We ran GGA-PBEsol on ordered Sr0.5Ca0.5Cd2P2 [C2/m] and found that its bulk modulus is 62 GPa.